Q: What does r2SCAN+rVV10 give for D019 Ni<sub>3</sub>In (spin-restricted)?
A: The theoretical density is 9.68 g/cc, the E<sub>coh</sub> is 4.40 eV atom⁻¹ and the Fermi-level density of states is 1.509 per eV per atom.

Q: What does r²SCAN give for a trigonal Pd<sub>3</sub>Au<sub>3</sub>Zn<sub>2</sub>Al<sub>4</sub>(11-20) slab in P-3m1, #164?
A: The work function Φ is 4.78 eV.

Task: estimate the r²SCAN result for orthorhombic Co<sub>2</sub>MnGe in Cmcm, #63 (spin-restricted).
Answer: theoretical density 9.34 g/cc, E<sub>coh</sub> 3.83 eV atom⁻¹ and Fermi-level density of states 1.735 per eV per atom

Q: What does r²SCAN give for rhombohedral Pd<sub>12</sub>Cu<sub>6</sub>Al in R-3, #148?
A: The atomic volume is 13.8 Å³/atom.

Task: estimate the r2SCAN+rVV10 result for ZnHfTe in P4/nmm.
Answer: net magnetic moment μ 0.08 μB per atom

Task: estimate the r²SCAN result for Ti4C3N in Pm-3m.
Answer: B<sub>0</sub> 274 GPa

Q: What does r²SCAN give for tetragonal Rh<sub>3</sub>Si in I4/mcm, #140?
A: The theoretical density is 10.48 g/cc, the energy above the lowest-energy combination of other phases is 44 meV/atom, the E<sub>coh</sub> is 5.75 eV atom⁻¹ and the Fermi-level density of states is 0.80 per eV per atom.

Task: estimate the r²SCAN result for RbHfTa16Bi2 in P4mm.
Answer: atomic volume 20.2 Å³/atom

Q: What does r2SCAN+rVV10 give for La6XeO12 in R-3?
A: The calculated bandgap is 1.86 eV.

Task: estimate the r2SCAN+rVV10 result for trigonal KAuIn<sub>2</sub>SeS<sub>3</sub> in P3m1, #156.
Answer: shear modulus of elasticity 10 GPa and Young modulus 29 GPa

Q: What does DD-RSH-CAM, as a correction to r2SCAN+rVV10 give for a monoclinic LiMgCd<sub>4</sub>Zn<sub>5</sub>InS<sub>12</sub>(001) slab in P2/m, #10 (against: water)?
A: The depth of the valence band maximum below the vacuum level from DD-RSH-CAM is 7.84 eV and the depth of the DD-RSH-CAM conduction band minimum below the vacuum level is 4.47 eV.

Q: What does r²SCAN give for cubic ordered Rb<sub>0.5</sub>Li<sub>0.5</sub>Ba<sub>0.5</sub>Ca<sub>0.5</sub>H<sub>3</sub> in F-43m, #216?
A: The calculated minimum direct energy gap is 3.29 eV.

Task: estimate the r²SCAN result for a monoclinic CaMo<sub>2</sub>O<sub>7</sub>(010) slab in P2<sub>1</sub>, #4.
Answer: surface energy per unit area 0.18 J m-2

Q: What does HSE06 give for monoclinic Ga<sub>2</sub>GeO<sub>5</sub> in P2/m, #10?
A: The calculated bandgap is 4.28 eV.

Task: estimate the r2SCAN+rVV10 result for GdHg8Zn7PSe8S7 in R3m.
Answer: formation enthalpy -0.55 eV atom⁻¹

Q: What does r2SCAN+rVV10 give for KAl5O2N4 in I-4m2?
A: The atomic volume is 11.2 Å³/atom.